Relaxed structures from a DFT study of Al on Ga's site at the Ga core of the 90° Shockley partial in GaAs (F-43m)

They can include metastable forms and reference structures, such as a clean host or a free molecule. Learned potentials proposed many of the starting structures, and made any amorphous part.

The defect in the dipole's cell (AlAs288Ga287, charge +2), relaxed in r2SCAN:
576
Lattice="19.6274 -19.6999 0.0151 21.968 19.6999 -0.0305 0 0 16.0337" pbc="T T T"
As 20.434 -16.826 0.018
Ga 22.722 -15.992 0.019
As 15.679 -13.536 0.014
As 22.62 -13.537 0.012
Ga 18 -12.714 0.015
As 10.98 -10.261 0.024
As 17.968 -10.254 0.008
Ga 20.287 -9.438 0.005
As 20.324 -6.978 0
Ga 22.641 -6.153 -0.003
Ga 29.504 -6.198 0.014
Ga 8.609 -6.118 0.02
As 29.563 -3.742 0.008
As 8.532 -3.648 0.025
Ga 3.817 -2.867 0.022
Ga 1.113 0.417 0.03
Ga 14.433 0.66 -0.005
As 35.446 2.823 0.005
As 7.619 2.899 -0.006
Ga 23.478 3.714 -0.013
Ga 37.757 3.706 -0.008
As 30.601 6.102 0.031
As 16.693 6.183 -0.008
As 23.584 6.167 -0.007
Ga 32.939 6.949 0.002
Ga 19.002 6.987 -0.011
Ga 25.916 6.979 0
As 12.134 9.417 -0.015
As 19.018 9.432 -0.003
As 25.952 9.441 -0.002
Ga 14.43 10.21 0.021
Ga 21.32 10.262 -0.009
Ga 28.279 10.262 0.012
As 21.282 12.717 -0.01
As 28.257 12.732 -0.002
Ga 16.69 13.464 -0.012
Ga 23.587 13.542 -0.011
As 23.48 15.997 -0.017
Ga 18.852 16.796 -0.019
As 3.464 -0.416 0.094
Ga 7.982 0.44 0.084
Ga 30.588 3.617 0.084
As 14.405 12.646 0.065
Ga 31.874 -3.016 0.213
As 32.432 -0.628 0.724
As 34.725 -0.619 1.742
Ga 11.057 0.671 1.782
As 12.224 -3.612 1.888
As 28.792 -0.475 1.943
Ga 24.332 0.429 1.924
As 16.984 -16.819 2.015
Ga 19.287 -15.987 2.021
As 19.169 -13.535 2.016
As 26.037 -13.495 1.995
Ga 14.471 -12.753 2.019
Ga 21.472 -12.714 2.014
As 14.466 -10.27 2.013
As 21.438 -10.26 2.006
As 28.301 -10.241 1.989
Ga 30.612 -9.502 1.998
Ga 9.814 -9.408 2.033
Ga 16.8 -9.446 2.015
Ga 23.737 -9.431 2.005
As 30.606 -7.077 2.003
As 16.842 -6.975 2.016
As 23.768 -6.98 2
As 9.821 -6.915 2.023
Ga 19.179 -6.162 2.005
Ga 26.071 -6.17 1.996
Ga 12.17 -6.101 1.958
As 5.035 -3.667 2.033
As 19.308 -3.699 2.006
As 26.166 -3.715 1.991
Ga 35.108 -3.038 2.007
Ga 14.643 -2.879 1.961
Ga 21.647 -2.861 1.992
Ga 28.471 -2.931 2.008
As 15.081 -0.425 2.027
As 21.974 -0.413 1.973
Ga 17.455 0.425 1.987
Ga 39.276 0.429 1.975
As 4.237 2.875 2.01
As 17.695 2.873 1.988
As 24.636 2.874 1.98
As 10.894 3.055 1.954
Ga 34.157 3.568 2.01
Ga 20.019 3.704 1.987
Ga 27.011 3.67 1.993
Ga 6.48 3.77 1.983
Ga 13.208 3.793 2.02
As 27.087 6.138 1.998
As 34.101 6.068 1.997
As 13.253 6.216 1.992
As 20.122 6.155 1.995
Ga 29.436 6.937 2.041
Ga 8.685 7.034 1.954
Ga 15.564 6.978 2.006
Ga 22.437 6.989 1.996
As 15.574 9.412 2.02
As 22.472 9.446 1.998
As 29.46 9.424 2.017
Ga 17.868 10.235 2.004
Ga 24.789 10.272 2
As 17.831 12.682 2.004
As 24.766 12.733 1.997
Ga 20.117 13.52 1.995
Ga 27.084 13.569 2.005
As 20.008 15.973 1.985
Ga 22.288 16.813 1.984
As 21.964 19.27 1.991
Ga 32.891 -6.301 2.112
Ga 7.355 -2.792 2.065
Ga 4.665 0.431 2.075
As 31.709 2.77 2.137
As 32.855 -3.872 2.237
As 7.076 -0.33 2.215
Ga 31.036 0.396 2.452
As 11.744 -0.424 3.822
Ga 11.136 -2.843 3.949
As 38.08 -0.433 3.918
Ga 27.648 0.406 3.897
Ga 35.696 0.412 3.881
As 20.439 -16.826 4.023
Ga 22.726 -15.992 4.032
As 15.676 -13.548 4.019
As 22.614 -13.543 4.019
Ga 17.998 -12.724 4.018
Ga 24.899 -12.713 4.017
As 10.98 -10.272 4.031
As 17.971 -10.265 4.013
As 24.861 -10.27 4.008
Ga 27.152 -9.467 3.999
Ga 13.304 -9.408 4.012
Ga 20.289 -9.445 4.01
As 20.328 -6.986 4.004
As 27.156 -7.037 4.001
As 13.323 -6.917 3.995
Ga 29.466 -6.331 4.007
Ga 22.64 -6.156 4.001
Ga 15.676 -6.124 4.012
Ga 8.664 -6.033 4.037
As 29.461 -3.917 3.996
As 36.239 -3.77 4.03
As 22.761 -3.7 3.993
As 15.768 -3.647 4.016
As 8.671 -3.52 4.047
Ga 3.789 -2.878 4.025
Ga 18.154 -2.861 3.999
Ga 25.075 -2.874 3.99
As 3.459 -0.421 4.025
As 18.475 -0.411 4.033
As 25.348 -0.422 3.963
Ga 1.133 0.42 3.999
Ga 20.849 0.425 3.99
As 28.149 2.828 4.02
As 14.29 2.895 3.99
As 21.143 2.872 3.988
As 35.417 2.854 3.997
As 7.549 3.006 4.019
Ga 16.599 3.703 4.002
Ga 23.484 3.704 3.984
Ga 37.755 3.694 3.982
Ga 9.797 3.874 4.022
As 16.678 6.149 4.007
As 23.591 6.164 3.994
As 9.827 6.283 3.963
Ga 32.94 6.935 4.011
Ga 12.131 7.024 4.003
Ga 18.984 6.968 4
Ga 25.925 6.985 3.998
As 12.129 9.447 4.003
As 19.011 9.416 4.003
As 25.967 9.453 4.001
Ga 14.439 10.198 4.034
Ga 21.311 10.252 4.002
Ga 28.298 10.29 4.013
As 21.274 12.706 3.999
As 28.299 12.775 4.005
Ga 16.69 13.481 4.016
Ga 23.576 13.531 3.998
As 23.461 15.986 3.99
Ga 18.854 16.816 3.981
Ga 14.034 0.458 4.059
Ga 30.572 3.608 4.132
As 30.595 6.093 4.074
As 14.423 12.624 4.075
Ga 31.67 -3.043 4.241
Ga 8.057 0.624 4.334
As 31.156 -0.639 4.769
Ga 10.267 0.621 5.444
As 28.852 -0.623 5.756
As 34.782 -0.482 5.929
Ga 39.255 0.417 5.932
As 10.931 2.943 5.94
As 16.96 -16.829 6.02
Ga 19.27 -15.999 6.026
As 19.159 -13.545 6.025
As 26.033 -13.495 6.036
Ga 14.509 -12.711 6.024
Ga 21.464 -12.724 6.025
As 21.429 -10.268 6.017
As 14.485 -10.243 6.012
As 28.3 -10.238 6.008
Ga 30.607 -9.478 6.026
Ga 9.815 -9.409 6.035
Ga 16.815 -9.431 6.013
Ga 23.728 -9.441 6.011
As 30.604 -7.051 6.033
As 16.853 -6.967 6.002
As 23.754 -6.993 6.008
As 9.824 -6.917 6.037
Ga 19.186 -6.156 6.003
Ga 26.057 -6.198 6.007
Ga 12.169 -6.08 6.019
As 26.127 -3.754 6.004
As 4.995 -3.707 6.024
As 19.312 -3.698 5.992
As 12.222 -3.588 6.029
Ga 28.427 -3.026 5.981
Ga 21.649 -2.864 5.994
Ga 35.083 -2.945 6.017
Ga 7.294 -2.82 6.039
Ga 14.63 -2.797 6.046
As 21.969 -0.416 5.987
Ga 24.297 0.44 5.979
As 4.22 2.877 6.029
As 17.697 2.865 6.004
As 24.615 2.883 5.997
Ga 13.215 3.746 6
Ga 20.019 3.694 5.995
Ga 26.975 3.697 5.995
Ga 34.237 3.685 6.04
Ga 6.473 3.767 6.048
As 20.122 6.149 6.002
As 34.155 6.147 6.014
As 13.254 6.183 5.992
As 27.075 6.157 6.01
Ga 8.687 7.033 5.988
Ga 15.556 6.971 6.017
Ga 22.436 6.978 5.999
Ga 29.42 6.966 6.049
As 15.575 9.407 6.035
As 22.468 9.434 6.004
As 29.454 9.442 6.025
Ga 17.871 10.225 6.009
Ga 24.784 10.254 6.005
As 17.841 12.668 6.008
As 24.75 12.712 6.001
Ga 20.12 13.529 6.001
Ga 27.064 13.538 6.004
As 20.01 15.986 5.99
Ga 22.292 16.824 5.993
As 21.984 19.284 5.971
Ga 32.9 -6.289 6.089
As 6.741 -0.407 6.12
Ga 4.46 0.416 6.072
Ga 17.32 0.424 6.05
As 32.869 -3.856 6.17
As 14.924 -0.341 6.173
As 31.909 2.821 6.151
Ga 32.555 0.44 6.459
As 10.168 -0.4 7.704
Ga 10.804 -2.792 7.933
As 25.503 -0.418 7.92
Ga 27.9 0.419 7.888
Ga 35.937 0.388 7.885
As 20.425 -16.828 8.035
Ga 22.71 -15.993 8.04
As 15.68 -13.537 8.032
As 22.616 -13.537 8.031
Ga 18 -12.715 8.03
Ga 24.893 -12.672 8.027
As 10.98 -10.26 8.042
As 17.969 -10.254 8.022
As 24.873 -10.23 8.019
Ga 13.313 -9.429 8.02
Ga 20.287 -9.437 8.02
Ga 27.173 -9.421 8.01
As 13.355 -6.953 7.998
As 20.324 -6.977 8.013
As 27.198 -6.978 8.014
Ga 15.701 -6.151 8.009
Ga 22.64 -6.151 8.012
Ga 29.504 -6.197 8.03
Ga 8.591 -6.13 8.041
As 36.232 -3.794 8.005
As 8.498 -3.671 8.047
As 15.831 -3.691 7.997
As 22.762 -3.691 8.003
As 29.563 -3.741 8.024
Ga 3.807 -2.869 8.041
Ga 18.191 -2.873 8.001
Ga 25.083 -2.859 8
As 18.54 -0.428 7.984
As 38.236 -0.438 7.973
Ga 1.105 0.415 8.049
Ga 20.861 0.426 7.979
As 35.447 2.822 8.023
As 7.619 2.882 8.017
As 21.144 2.873 8.001
As 28.184 2.857 7.977
As 14.364 3.005 8.005
Ga 23.477 3.712 8.001
Ga 37.759 3.706 8.01
Ga 9.852 3.791 7.954
Ga 16.645 3.763 8.005
As 30.601 6.101 8.048
As 9.833 6.22 7.971
As 16.713 6.193 8.015
As 23.582 6.164 8.009
Ga 32.938 6.95 8.019
Ga 12.129 6.997 7.994
Ga 19.009 6.998 8.008
Ga 25.913 6.975 8.016
As 12.131 9.422 8.001
As 19.025 9.441 8.015
As 25.947 9.435 8.015
Ga 14.429 10.213 8.039
Ga 21.323 10.267 8.008
Ga 28.272 10.254 8.03
As 21.282 12.72 8.007
As 28.244 12.718 8.016
Ga 16.691 13.466 8.006
Ga 23.585 13.541 8.007
As 23.474 15.996 8
Ga 18.855 16.798 7.999
As 3.448 -0.419 8.113
Ga 7.88 0.403 8.111
Ga 30.587 3.617 8.1
As 14.406 12.648 8.082
Ga 31.875 -3.015 8.23
Ga 13.878 0.627 8.261
As 32.433 -0.627 8.741
Ga 11.644 0.628 9.327
As 34.727 -0.618 9.76
As 12.24 -3.575 9.878
Ga 24.339 0.431 9.933
As 10.968 2.944 9.924
As 16.983 -16.82 10.035
Ga 19.285 -15.987 10.041
As 19.168 -13.535 10.034
As 26.039 -13.503 10.012
Ga 14.471 -12.753 10.036
Ga 21.47 -12.713 10.032
As 14.466 -10.27 10.029
As 21.436 -10.258 10.024
As 28.3 -10.245 10.005
Ga 30.609 -9.498 10.014
Ga 9.817 -9.399 10.05
Ga 16.801 -9.445 10.027
Ga 23.735 -9.428 10.024
As 30.605 -7.074 10.021
As 16.844 -6.976 10.023
As 23.766 -6.976 10.017
As 9.829 -6.905 10.037
Ga 19.179 -6.161 10.018
Ga 26.069 -6.166 10.014
Ga 12.175 -6.063 9.966
As 19.311 -3.7 10.013
As 26.163 -3.711 10.008
Ga 35.109 -3.037 10.024
Ga 21.649 -2.859 10.005
Ga 28.469 -2.931 10.024
Ga 14.68 -2.821 9.977
As 28.788 -0.474 9.958
As 15.231 -0.41 10.012
As 21.988 -0.412 9.972
Ga 17.516 0.42 10.009
Ga 39.282 0.429 9.999
As 4.23 2.871 10.026
As 17.725 2.873 10.003
As 24.638 2.876 9.995
Ga 34.156 3.569 10.027
Ga 20.029 3.707 10.007
Ga 27.012 3.672 10.009
Ga 6.478 3.757 9.991
Ga 13.206 3.841 9.97
As 27.089 6.139 10.015
As 34.101 6.069 10.014
As 20.132 6.158 10.011
As 13.271 6.252 10.011
Ga 8.688 7.028 9.965
Ga 15.577 6.997 10.016
Ga 22.441 6.991 10.014
As 15.583 9.428 10.037
As 22.474 9.447 10.015
As 29.463 9.428 10.033
Ga 17.875 10.247 10.02
Ga 24.789 10.271 10.018
As 17.835 12.691 10.022
As 24.762 12.73 10.015
Ga 20.121 13.526 10.013
Ga 27.079 13.564 10.023
As 20.01 15.978 10.004
Ga 22.29 16.816 10.005
As 21.974 19.273 10.021
Ga 32.891 -6.299 10.129
As 5.024 -3.675 10.051
Ga 7.339 -2.798 10.091
Ga 4.64 0.425 10.103
Ga 29.437 6.94 10.058
As 31.708 2.77 10.153
As 32.856 -3.87 10.255
As 7.02 -0.346 10.251
Ga 31.033 0.396 10.467
As 11.777 -0.357 11.658
Ga 11.183 -2.757 11.933
As 38.08 -0.432 11.937
Ga 27.646 0.407 11.914
Ga 35.695 0.413 11.898
As 14.298 2.883 11.948
Ga 9.824 3.827 11.928
As 20.441 -16.826 12.045
Ga 22.728 -15.994 12.047
As 15.676 -13.547 12.036
As 22.615 -13.544 12.037
Ga 17.997 -12.722 12.035
Ga 24.901 -12.715 12.027
As 10.981 -10.268 12.046
As 17.97 -10.263 12.029
As 24.861 -10.27 12.024
Ga 27.153 -9.467 12.013
Ga 13.304 -9.401 12.025
Ga 20.287 -9.443 12.027
As 20.326 -6.984 12.021
As 27.155 -7.037 12.018
As 13.325 -6.909 12.001
Ga 29.465 -6.331 12.025
Ga 22.639 -6.153 12.019
Ga 15.684 -6.137 12.023
Ga 8.675 -6.013 12.046
As 29.459 -3.917 12.013
As 36.24 -3.768 12.048
As 15.791 -3.669 12.013
As 22.759 -3.696 12.01
Ga 3.793 -2.877 12.046
Ga 18.175 -2.868 12.016
Ga 25.074 -2.871 12.009
As 18.579 -0.426 12.023
As 25.345 -0.418 11.981
Ga 1.144 0.421 12.035
Ga 14.075 0.423 11.964
Ga 20.915 0.426 12.009
As 28.149 2.829 12.037
As 21.16 2.877 12.008
As 35.417 2.854 12.015
As 7.566 2.979 12.013
Ga 16.594 3.702 11.993
Ga 23.494 3.71 12.005
Ga 37.755 3.695 12
As 16.686 6.149 12.016
As 23.598 6.169 12.012
As 9.838 6.251 11.957
Ga 32.94 6.937 12.027
Ga 12.128 7.035 12.004
Ga 18.989 6.971 12.012
Ga 25.93 6.99 12.016
As 19.015 9.419 12.018
As 12.127 9.455 12.021
As 25.972 9.458 12.018
Ga 14.438 10.202 12.048
Ga 21.314 10.255 12.019
Ga 28.303 10.298 12.028
As 21.277 12.709 12.017
As 28.309 12.783 12.019
Ga 16.691 13.483 12.033
Ga 23.578 13.534 12.016
As 23.464 15.988 12.011
Ga 18.855 16.817 12
As 8.704 -3.501 12.052
As 3.474 -0.42 12.074
Ga 30.571 3.609 12.149
As 30.596 6.095 12.09
As 14.423 12.627 12.092
Ga 31.669 -3.043 12.258
Ga 8.12 0.589 12.308
As 31.153 -0.639 12.785
Al 10.398 0.662 13.364
As 28.849 -0.622 13.774
As 34.779 -0.483 13.945
As 10.924 2.982 13.926
Ga 13.204 3.757 13.914
As 16.961 -16.827 14.039
Ga 19.272 -15.998 14.045
As 19.159 -13.543 14.043
As 26.04 -13.498 14.045
Ga 14.508 -12.71 14.04
Ga 21.464 -12.723 14.041
As 21.429 -10.267 14.034
As 14.484 -10.241 14.026
As 28.304 -10.246 14.017
Ga 30.607 -9.478 14.043
Ga 16.815 -9.434 14.032
Ga 23.728 -9.441 14.026
As 16.854 -6.972 14.02
As 23.753 -6.992 14.025
As 9.829 -6.909 14.047
Ga 19.188 -6.16 14.024
Ga 26.057 -6.198 14.023
Ga 12.174 -6.074 14.025
As 26.125 -3.753 14.021
As 5.015 -3.696 14.041
As 19.319 -3.702 14.015
As 12.229 -3.577 14.023
Ga 28.425 -3.026 13.998
Ga 14.652 -2.878 14.048
Ga 21.657 -2.863 14.017
Ga 35.081 -2.946 14.034
Ga 7.324 -2.82 14.042
As 15.084 -0.426 14.011
As 21.988 -0.416 14.024
Ga 17.464 0.428 14.014
Ga 24.31 0.442 14.008
Ga 39.253 0.418 13.952
As 4.236 2.879 14.042
As 17.701 2.875 14.006
As 24.62 2.885 14.019
Ga 20.029 3.702 14.01
Ga 26.979 3.7 14.015
Ga 6.49 3.765 14.029
As 34.154 6.148 14.03
As 13.257 6.189 13.994
As 20.126 6.155 14.017
As 27.078 6.16 14.028
Ga 8.695 7.021 13.974
Ga 15.558 6.974 14.015
Ga 22.441 6.983 14.016
As 15.575 9.409 14.049
As 22.472 9.439 14.021
As 29.457 9.447 14.041
Ga 17.872 10.225 14.022
Ga 24.789 10.26 14.022
As 17.842 12.668 14.025
As 24.758 12.719 14.018
Ga 20.12 13.529 14.018
Ga 27.075 13.547 14.018
As 20.01 15.986 14.008
Ga 22.293 16.824 14.012
As 21.981 19.283 13.994
Ga 9.818 -9.405 14.05
As 30.603 -7.05 14.052
Ga 32.899 -6.289 14.106
As 6.824 -0.4 14.15
Ga 4.516 0.423 14.112
Ga 34.236 3.686 14.057
Ga 29.422 6.969 14.067
As 32.868 -3.856 14.187
As 31.908 2.821 14.168
Ga 32.552 0.44 14.476
As 10.44 -0.35 15.733
As 25.507 -0.42 15.949
Ga 27.903 0.419 15.909
Ga 35.932 0.388 15.9
Ga 9.832 3.827 15.93
Ga 24.898 -12.674 16.036
As 24.875 -10.232 16.032
Ga 13.313 -9.432 16.035
Ga 27.176 -9.428 16.02
As 13.351 -6.955 16.011
As 27.199 -6.983 16.029
Ga 15.702 -6.168 16.032
As 36.23 -3.796 16.021
As 15.836 -3.704 16.025
As 22.764 -3.692 16.025
Ga 18.198 -2.88 16.023
Ga 25.085 -2.86 16.021
Ga 10.861 -2.807 15.97
As 18.536 -0.432 16.021
As 38.229 -0.44 15.987
Ga 20.866 0.427 16.012
As 21.142 2.874 16.019
As 28.186 2.857 15.996
As 14.286 3.035 15.994
Ga 16.641 3.751 16.012
As 9.83 6.243 15.983
Ga 12.133 6.991 16.001
